First-principles data

orthorhombic Ca₂Sn (001) on tetragonal BaO₂ (001) / r2SCAN+rVV10 / separation work 2.16 J/m^2 / shortest interfacial contact distance 2.06 angstrom / interface dipole (ID) -0.0658 eV
hexagonal MnAs (101̄0) on cubic ZnS (100) / r2SCAN+rVV10 (remark: this method failed a lab check: work of separation) / separation work 1.16 J/m^2
palmierite-type Ba₃Nb₂O₈ / G0W0 from r2SCAN (with r2SCAN's spin-orbit coupling added) / computed lowest direct G₀W₀ quasiparticle gap including SOC 6.80 eV / computed difference between the direct and fundamental band gaps (G0W0+SOC) 0.09 eV
cubic AuZn (110)/hexagonal LiO (112̄0) Schottky contact / r2SCAN+rVV10 with HSE06 band edges (remark: this method failed a lab check: a barrier's change between two metals on one substrate) / n-type Schottky barrier height 1.44 eV / p-type Schottky barrier height 2.92 eV
Fm-3m LiF(100) on Fm-3m Ar(100) / r2SCAN+rVV10 with HSE06 band edges / VBO (film − the substrate) 1.52 eV / CBO (film − the substrate) 2.96 eV
cubic RbI (110) on orthorhombic Rb₂ZnCl₄ (010) / r2SCAN+rVV10 / separation work 0.303 J/m^2 / shortest interfacial contact distance 3.18 angstrom / interface dipole (ID) -0.104 eV
cubic SrO (100)/rhombohedral CdCN₂ (011̄2) heterojunction, lattice match 2 / r2SCAN+rVV10 with HSE06 band edges / VBO (film − the substrate) -0.210 eV / CBO (film − the substrate) 0.968 eV
BeTe (110)–Ga interface / r²SCAN / interface energy E_int 0.553 J/m^2
cubic CuI (110) on hexagonal MoTe₂ (0001) / r2SCAN+rVV10 / separation work 0.193 J/m^2 / shortest interfacial contact distance 3.79 angstrom / interface dipole (ID) -0.161 eV
F-43m InSb(110) on Pnma GeSe(100) / r2SCAN+rVV10 with HSE06 band edges / VBO (film − the substrate) 0.174 eV / CBO (film − the substrate) -1.07 eV
Fm-3m LiCl(100) on Pnma ScAlO3(001) / r2SCAN+rVV10 / separation work 0.745 J/m^2 / shortest interfacial contact distance 1.89 angstrom / interface dipole (ID) -0.388 eV
CaF2-type nickel disilicide / r²SCAN / bulk modulus B 162 GPa
interface between V (110) and NaTaO₃ (120) / r2SCAN+rVV10 (remark: this method failed a lab check: a work of adhesion's change between two substrates) / ideal work of separation (W_sep) 2.11 J/m^2 / work of adhesion (lesser of the work of separation and twice the metal surface energy) 2.11 J/m^2 / Young contact angle θY 106 °
δ-NbN (100)/cubic ZnSe (110) Schottky contact / r2SCAN+rVV10 with HSE06 band edges (remark: this method failed a lab check: a barrier's change between two metals on one substrate) / n-type Schottky barrier height 0.674 eV / p-type Schottky barrier height 1.67 eV
cubic CdS (110)/cubic AlP (100) heterojunction / r2SCAN+rVV10 with HSE06 band edges / VBO (film − the substrate) -0.372 eV / CBO (film − the substrate) -0.527 eV
zircon-type ZrSiO₄ (100) on rhombohedral CuRhO₂ (101̄4), lattice match 2 / r2SCAN+rVV10 / shortest interfacial contact distance 1.64 angstrom